Simulation summary

Formula	Symmetry	Case	Functional	Remark	Substitution energy E_sub [eV]
L12 Pd3Fe	-	Cd-for-Fe substitution (Cd_Fe), 1 in 8	MACE-MPA-0 (machine-learned potential)	-	-0.57
ordered In0.75Ga0.25P0.5As0.5	R3m	Sb-for-P substitution (Sb_P) (site 1 of 4), 1 in 12	PET-OMAD-S (machine-learned potential)	-	0.52
ZrY2Sb3	I4/mmm	P-for-Sb substitution (P_Sb) (next to 2 Y and 4 Zr), 1 in 15	DFT (r2SCAN)	-	-1.28
AuSb3Se3	P2_1/m	Si-for-Sb substitution (Si_Sb) (next to 2 Au and 3 Se), 1 in 12	DFT-PBEsol	-	0.28
ordered Cd0.5Zn0.5S0.75Se0.25	R3m	In-for-Cd substitution (In_Cd) (site 1 of 2), 1 in 8	DFT (LDA)	doubtful: it includes the strain energy of another functional's geometry	0.97
Hg2CdS3	Cc	Br-for-S substitution (Br_S) (site 3 of 3), 1 in 18	DFT (r2SCAN)	-	-0.02
A15 chromium	-	substitutional Y (Y_Cr) (12-fold site), 1 in 32	DFT (LDA)	doubtful: it includes the strain energy of another functional's geometry	4.27
Al4YMg	P-3m1	Au-for-Mg substitution (Au_Mg), 1 in 6	r2SCAN+SOC	-	-0.18
Sn2In2AgAu7	C2/m	Sb-for-Sn substitution (Sb_Sn), 1 in 4	r2SCAN+SOC	doubtful: it includes the strain energy of another functional's geometry	0.07
ordered Mg0.5Cd0.5S0.75Te0.25	P3m1	Se-for-Te substitution (Se_Te), 1 in 4	SevenNet-l3i5 (machine-learned potential)	-	-0.68
Al2ZrSr3O9	P-3m1	Zn-for-Al substitution (Zn_Al), 1 in 4	hybrid DFT (HSE06)	-	7.36
ordered In0.25Ga0.75P0.875As0.125	R3m	Cd-for-Ga substitution (Cd_Ga) (site 6 of 6), 1 in 18	DFT-PBEsol	-	1.31